Simulation summary

Within DFT-r2SCAN, Au3O6Pb (space group C2/m, No. 12) is found to have a density of states at the Fermi level with spin-orbit coupling of 0.10 per eV per atom.